Computed values

KTlPb2Cl6 (space group R3), +2% biaxial strain in the (10-10) plane
functional: DD-RSH-CAM
theoretical band gap: 4.90 eV